1. gas-phase ligand-exchange reaction Ga(C$_{2}$H$_{5}$)(CH$_{3}$)$_{2}$ + Zn(C$_{2}$H$_{5}$)$_{2}$ → Ga(C$_{2}$H$_{5}$)$_{2}$(CH$_{3}$) + Zn(C$_{2}$H$_{5}$)(CH$_{3}$): ωB97M-V//ωB97X-D3(BJ) (remark: not checked against measurements) reaction enthalpy at 298 K -6.3 kJ/mol, Gibbs energy of reaction at 100 °C and 1 bar -4.6 kJ/mol, Gibbs energy of reaction at 200 °C and 1 bar -4.1 kJ/mol, Gibbs energy of reaction at 300 °C and 1 bar -3.7 kJ/mol, Gibbs energy of reaction at 400 °C and 1 bar -3.3 kJ/mol
2. reactant complex of the gas-phase oxidative addition WCp2 + Cl2 → WCp2Cl2, triplet state: ωB97X-D3(BJ) entropy at 298 K and 1 bar relative to the separated reactants -111.6 J/(mol K), total Hirshfeld charge on the first reactant's atoms -0.07 e, net spin population on the first reactant's atoms 1.99
3. Ge (space group Fd-3m), ordered alloy with Zn on 1 of 16 Ge sites, neutral Ge15Zn cell of symmetry F-43m, in shear on (111) along [11-2], other stresses relaxed: RPBE true shear stress (at 21% shear strain) 4.11 GPa, true shear stress (at 24.5% shear strain) 4.37 GPa, true shear stress (at 28% shear strain) 4.47 GPa, true shear stress (at 31.5% shear strain) 4.39 GPa, true shear stress (at 35% shear strain) 4.34 GPa
4. the reaction Ni(tmeda)Cl2(g) + HCHO(g) → Ni(s) + tmeda(g) + CO(g) + 2 HCl(g), tmeda: tetramethylethylenediamine: r2SCAN+rVV10//rev-vdW-DF2 (remark: this method missed its lab check, putting depositions too far uphill) electronic reaction energy 1.87 eV, reaction free energy with each gas at 1 bar (200 °C) 0.11 eV, reaction free energy with each gas at 1 bar (300 °C) -0.20 eV, reaction free energy with each gas at 1 bar (400 °C) -0.51 eV
5. N dangling bond backed by two Si, with the N replaced by S, near the interface of Si$_{3}$N$_{4}$ on polar GaN, GaN(000$\bar{1}$)/a-Si$_{3}$N$_{4}$, N face, interface 2, distance 2.5 Å into a-Si$_{3}$N$_{4}$: TASK (remark: one site in one model; a metastable level in HSE06; the glass itself may hold the carrier; the same calculation in HSE06 missed its lab check) transition level above valence band of GaN (+2/+1) 0.83 eV, transition level above valence band of GaN (+1/0) 0.91 eV
6. zinc blende GaSb (space group F$\bar{4}$3m), Cu$_{Ga}$, total spin moment of 1 μB in the -1 charge state and 0 μB in the -2 charge state: DD-r2SCAN (remark: depends on the cell's size) transition level above valence band (-1/-2) 0.28 eV, transition level below conduction band (-1/-2) 0.43 eV
7. α-cristobalite SiO2(101) with 4.9 single silanols per nm², band of the bend of OH bonded to Ru and Si (one mode per cell) at the reacting site before the step O-Ru(C5H5)* + H2O + H2O → O-Ru(OH)* + CpH + H2O (earlier: RuCp2 binds at O-H and loses Cp as CpH), 1.6 nm² cell: rev-vdW-DF2 (remark: such values missed their lab check in r2SCAN+rVV10) harmonic wavenumber 956 cm-1
8. Cl-terminated Si$_{0.5}$Ge$_{0.5}$(100)-(2×1) with one Cl per dimer atom, etch step (*Ge)2SiCl2 → the surface without it + SiCl2(g) (SiCl2 leaving; once the site has reacted with 1 HCl), at the Si that starts bonded to Cl at 2.05, Cl at 2.07, Ge at 2.40 and Ge at 2.41 Å, whose 2.41 Å bond breaks, whose 2.40 Å bond breaks, 1.22 nm² cell: r2SCAN+rVV10 (remark: not checked against measurements; includes the strain of a crowded layer; one random arrangement of the alloy) reaction energy (to the adsorbed products, before desorption) 1.76 eV